Computed values

hydroxyl-terminated β-Ga$_2$O$_3$(010), 5.8 terminal OH and 5.8 bridging OH per nm², reaction O-SnCl3* + H2O → O-SnCl2(OH)* + HCl (co-reactant's ligand exchange; following O-H* + SnCl4 → O-SnCl3* + HCl; the grafted Sn is bonded to one O and two OH of the surface), cell cross-section 1.37 nm² parallel to the surface; RPBE//r2SCAN+rVV10 (remark: not checked against measurements); ΔE$_{ads}$ before reaction (negative if bound): -0.09 eV; energy of reaction between isolated reactants and isolated products: 0.47 eV; E$_{rxn}$ at the most stable site found (separated products vs. separated reactants): 0.30 eV
aqueous-phase oxidation of the Ge-Ge bond of GeH$_2$(OH)-GeH$_3$ (Ge cluster model) by H$_2$O$_2$ + HCl, 3 extra explicit H2O, preassociated etchant at 1 mol/L, multistep oxidation; r2SCAN-D4/SMD//B3LYP-D4 (remark: this method missed its lab check); ΔG$_{RC}$ relative to isolated reactants (T = 25 °C): 9.0 kJ/mol; Gibbs free energy of the first intermediate (adduct) relative to the separated reactants at 25 °C: 18.5 kJ/mol; ΔG‡(TS2, H transfer) measured from the separated reactants at 25 °C: 21.6 kJ/mol; Gibbs free energy of the second intermediate (adduct) relative to the separated reactants at 25 °C: 21.9 kJ/mol; Gibbs energy of the third transition state relative to the separated reactants (2 Ge-O bonds form, Ge-Ge breaks and O-O breaks, 25 °C): 68.1 kJ/mol; Gibbs free energy of the product complex relative to the separated reactants at 25 °C: -370.6 kJ/mol
H substituted for one Mo atom 0.1 Å beneath the Mo/Si-terminated tetragonal MoSi$_2$(110) surface, side-of-vacancy site for H, vacancy formation energy included; r2SCAN+rVV10 on rescaled rev-vdW-DF2 geometries (remark: the same calculation in rev-vdW-DF2 missed its lab check on pure metals); H-for-Mo substitution energy vs. ½ H$_2$(g) and bulk Mo: 1.52 eV; energy of segregation from the corresponding site 4.6 Å deep to this site (negative if favorable): -3.09 eV
HCHO* → CH$_2$* + O* on Rh(111) with 2.5 Me-amd per nm², 1.57 nm² cell, Me-amd: N,N'-dimethylacetamidinate; optB88-vdW//rev-vdW-DF2 (remark: the same calculation in rev-vdW-DF2 missed its lab check on clean surfaces' barriers); activation barrier relative to the adsorbed reactant: 1.14 eV; E$_a$,rev (from separately adsorbed products): 1.27 eV
a-GaZnO (Ga:Zn = 1:2), Zn atom (bonded to 4 O; 2.89 Å from the defect) at interstitial H (charge +1; as a hydroxyl; nearest metals Zn at 2.5 Å, Ga at 2.5 Å, Zn at 2.6 Å, Zn at 2.9 Å and Zn at 3.1 Å); HSE06 on r2SCAN geometries (remark: such values missed their lab check; a learned potential made the glass; the sign means little, as η is near 1); ⁶⁷Zn NMR quadrupolar coupling parameter C_Q: -23.6 MHz
rock-salt MgO, technetium substitutional on magnesium, spin-polarized, total moment 2 μB at charge state +1 and 1 μB at charge state 0; HISS (remark: this method missed its lab check); (+/0) charge transition level above the VBM: 4.70 eV; (+/0) charge transition level below the CBM: 3.11 eV
3C-SiC [#216], scandium substitutional on silicon, spin-polarized, total moment 0 μB at charge state +1 and 1 μB at charge state 0; r²SCAN (remark: the spin is unsure; may be a broken-symmetry spin state; one charge would lose its carrier to a band; this method missed its lab check); (+/0) charge transition level above the VBM: -0.17 eV; (+/0) charge transition level below the CBM: 1.89 eV
clean AlN(10-10), F atom (bonded to Al of the surface) of reacted F2 (split into 2 × F (on Al)), adsorbed at a surface density of 1.08 × 10¹⁴ per cm²; r2SCAN ΔSCF on r2SCAN+rVV10 geometries (remark: not checked against measurements; other products may be lower); F 1s binding energy minus that of F bonded to F in gaseous F$_2$: -7.52 eV; initial-state contribution to the F 1s core-level shift relative to F bonded to F in gas-phase F$_2$: -5.35 eV; final-state contribution ΔE$_{final}$ to the F 1s BE shift from F bonded to a neighboring F in gaseous F$_2$: -2.17 eV
α-cristobalite SiO$_2$(101) slab bearing 4.9 single silanols (≡Si-OH) per square nanometer of surface, band of the antisymmetric C-H stretch of CH3 bonded to N (the lower in wavenumber of 2 such; 5 modes per cell) at the reacting site after the step Zr-O-H* + Hf(NMe2)4 → Zr-O-Hf(NMe2)3* + HNMe2 (earlier: ZrCl4 binds at O-H and loses Cl as HCl, then H2O replaces the grafted group's Cl with OH, releasing HCl (three times)), cell covering 1.6 square nanometres; r2SCAN+rVV10 (remark: the product may have lower forms); average bond length for the stretching mode: 1.101 angstrom; bond-projected interatomic force constant in Cartesian coordinates: 27.4 eV/Å²
monoclinic ZrO$_2$, strontium substitutional on zirconium neighboring fluorine in an interstitial position, charge -3, atom: O with 3 Zr at 1.99 to 2.82 Å, 1 O at 2.41 Å, 1 Sr at 2.43 Å and 1 F at 2.44 Å, 2.4 Å from the defect; PBEsol ΔSCF on r2SCAN geometries (remark: such values missed their lab check); O 1s binding energy shift with respect to the corresponding site in the pristine bulk: -1.20 eV; ΔE$_B$(O 1s) relative to the perfect-crystal O site average: -1.43 eV
bare cubic zinc-blende ZnS(110), etch step COF2(g) → COF (on 1 S) + F (on 1 Zn) (COF2 breaking its C-F bond), simulation cell with a 1.22 nm² cross-section parallel to the surface; transition-state theory on RPBE//r2SCAN+rVV10 (remark: not checked against measurements; a lower path may exist); log10 of the pseudo-first-order rate constant in s⁻¹ per free site, from the gas at 1 Torr and 25 °C: -19.8; log10 of the pseudo-first-order rate constant in s⁻¹ per free site, from the gas at 1 Torr and 250 °C: -10.9; log10 of the pseudo-first-order rate constant in s⁻¹ per free site, from the gas at 1 Torr and 600 °C: -5.9
outward transport of chlorine atoms at the IrSi (011) facet terminated by silicon, cell axes with b < a < c, 1.3 Cl/nm², from the most stable site within the top 2.15 Å out to the most stable site on the surface; RPBE on rescaled rev-vdW-DF2 geometries (remark: not checked against measurements; a host atom moved far off its site; metastable, as a structure with a displaced host atom lies over 1 eV lower; a whole plane shifted sideways, so it may depend on the slab's size; a lower minimum on the inner side makes the barrier from there higher; the saddle leads to a state with a displaced host atom; not the effective barrier, as the route passes a lower minimum that would trap the atom); saddle-point energy relative to the initial site, ZPE not included: 0.38 eV
unmodified nickel (111), ordered monolayer of the thiol C12H23F3S (R-SH → RS* + ½ H2, R = 12,12,12-trifluorododecyl), 4.81 × 10¹⁴ molecules/cm², 1 per cell; rev-vdW-DF2 (remark: this kind of calculation missed its lab check; such tilts were far too large); inclination of the molecular tails to the surface normal: 34 °
a-InGaZnO (In:Ga:Zn = 2:1:3), O atom (bonded to 1 In, 1 Ga and 1 Zn at 1.86 to 2.15 Å), quenched sample no. 6, free of defects; HSE06 on r2SCAN geometries (remark: such values missed their lab check; a learned potential made the glass); C_Q(¹⁷O): 5.24 MHz
1L MoS$_2$ with 8.6 F_S substitutions per nm², recoil ejection of MoF from the surface, collective outward surface-normal recoil of 10.65 eV on MoF with its co-shared ligands, 3 Mo-S, 2 Mo-F and 2 F-Mo substrate bonds, Mo 1.90 Å below the highest atom, 1.40 nm² cell, 0 K, one trajectory, ejecta = kicked atoms and ligands that came along, less those that separated; r2SCAN molecular dynamics; restoring force acting on the outgoing fragment, t = 140.5 fs: 1.44 eV/Å; restoring force acting on the outgoing fragment, t = 172.87 fs: 1.87 eV/Å; restoring force acting on the outgoing fragment, t = 215.37 fs: 0.58 eV/Å; restoring force acting on the outgoing fragment, t = 260.43 fs: -0.27 eV/Å
dimerized Si(100) slab (2×1 reconstruction, one terminal H per dimer atom), band of the C-C stretch of CH3 bonded to C (mixed with the skeletal bend at C bonded to three C and Hf; 2 modes per cell) at the reacting site after the step Si-H* + Hf(MeCp)2Me(OMe) → Si-Hf(MeCp)2(OMe)* + CH4, cell covering 1.2 square nanometres; r2SCAN+rVV10 (remark: the product may have lower forms); intensity-weighted mean harmonic frequency: 644 cm⁻¹; harmonic band position after H → D exchange: 584 cm⁻¹
zinc-blende GaAs [F-43m], Hf on Ga's site, neutral, 1 unpaired electron, 1e20 defects/cm³; HSE06 (partly with r2SCAN force constants) + T-matrix and Boltzmann transport (remark: the same calculation in r2SCAN missed its lab check; leaves out scattering by the defect's spin or reorientation; from a small supercell, whose images affect the defect strongly; the force constants are rough); average defect scattering rate of 0.5 THz phonons from mass contrast alone: 0.028 ns⁻¹; average defect scattering rate of 1 THz phonons from mass contrast alone: 0.70 ns⁻¹; average defect scattering rate of 1.5 THz phonons from mass contrast alone: 12 ns⁻¹; average defect scattering rate of 2 THz phonons from mass contrast alone: 63 ns⁻¹; average defect scattering rate of 3 THz phonons from mass contrast alone: 22 ns⁻¹; average defect scattering rate of 4 THz phonons from mass contrast alone: 6.5 ns⁻¹
beta-Si$_3$N$_4$, boron substitutional on silicon neighboring a carbon substitutional on silicon, spin-polarized, total moment 1 μB at charge state -2 and 0 μB at charge state -3; HISS (remark: the pair isn't bound at some charges; one vibration describes it poorly; such barriers missed their lab check, and real ones can be far lower); classical barrier to electron trapping by the defect in charge state -2, from configuration-coordinate curves: 0.45 eV; Marcus-theory energy barrier to electron capture, initial charge -2: 0.12 eV; Marcus activation energy for hole capture by the defect in charge state -3: 0.79 eV
cubic GaSb [#216], Fe substituting for Ga at the Sb core of a 90° Shockley partial, Burgers vector 1/6⟨112⟩, line along ⟨110⟩, glide plane (111), core structure: glide set, with the double-period reconstruction, one defect per 17.3 Å of line; r²SCAN; nearest-neighbor distance of Fe at the dislocation core, charge state -1: 2.63 angstrom; Löwdin charge on Fe at the dislocation core in charge state -1: 0.84 e; Hirshfeld magnetic moment of Fe at the dislocation core in charge state -1: 3.31 μ_B; separation between the most favourable binding site and the centre of the dislocation core in charge state -1: 0.6 angstrom; percentage excess in Voronoi volume, in the pristine core, at its preferred site in charge state -1: 2.0 %
reaction Co(Me-amd)2(g) + 4 O2(g) → Co(s) + 4 CO2(g) + 4 HCN(g) + 7 H2(g), Me-amd: N,N'-dimethylacetamidinate; rev-vdW-DF2 (remark: this method missed its lab check, putting depositions too far uphill); electronic energy change of the reaction, ΔE: -9.27 eV; reaction free energy ΔG(T = 200 °C, p$_i$ = 1 bar for each gas): -16.94 eV; reaction free energy ΔG(T = 300 °C, p$_i$ = 1 bar for each gas): -18.21 eV; reaction free energy ΔG(T = 400 °C, p$_i$ = 1 bar for each gas): -19.50 eV
Ge-substituted BP (F-43m, 1.56% Ge occupancy on the P site, 6.7×10²⁰ cm⁻³), periodic charge-neutral doping, pristine r2SCAN lattice constants, SOC not included; r²SCAN (remark: the same calculation in HSE06 missed its lab check); calculated energy gap change due to doping, between the band edges of host character: -0.094 eV
amorphous AlOF (a-AlOF), ligand transfer F* + Ga(CH3)3 → CH3* + GaF(CH3)2, which hands CH3 to a top Al atom (originally bonded to 4 F and 2 O), simulation cell with a 1.39 nm² cross-section parallel to the surface; r2SCAN+rVV10 (remark: this method missed its lab check on barriers; a higher saddle may lie on the way; a lower path may exist; one site of one small amorphous model; the barrier may be largely the molecule's release from another site; the starting site has a lower form); E$_a$ from the adsorbed state: 0.89 eV; E$_{TS}$ − E$_{separated}$ reactants: -0.09 eV; reverse barrier from the adsorbed products: 0.15 eV
Al–O bond cleavage in AlF$_2$(H$_2$O)-OAl(OH)$_2$(H$_2$O) (a cluster model of Al$_2$O$_3$) by HF together with H$_3$O⁺ in aqueous solution, 3 extra explicit H2O, [preassociated etchant] = 1 M, via initial coordination of the entering group to the metal; PBE0-D3(BJ)/SMD//B3LYP-D4 (remark: this method missed its lab check; includes the metal's uptake of water; the metal may hold too few waters; forms with a further bridge, which can be much lower, were left out); ΔG$_{RC}$ relative to isolated reactants (T = 25 °C): -50.9 kJ/mol; Gibbs free energy of the first transition state (Al-F bond formation) relative to the separated reactants at 25 °C: -42.0 kJ/mol; Gibbs energy with respect to the infinitely separated reactants of the intermediate with the bond intact and a new group other than water coordinated to the metal at 25 °C: -79.3 kJ/mol; free energy of the second transition state (Al–O bond breaking) relative to the isolated reactants at 25 °C: -48.0 kJ/mol; Gibbs free energy of the product complex relative to the separated reactants at 25 °C: -61.7 kJ/mol
HfO$_2$ (polar orthorhombic, No. 29) doped with Al and V on 3.12% and 3.12% of the cation sites respectively, stress-free, one SQS (Hf$_{30}$AlVO$_{64}$), homogeneous switching, polar layers become spacers and spacers become polar; GGA-PBEsol (remark: the same calculation in r2SCAN+rVV10 missed its lab check; real films switch at far lower fields); intrinsic coercive field from max. dE/dP along the path, forward switching: 11.2 MV/cm; E$_c$ (intrinsic, max. path slope, backward): 10.6 MV/cm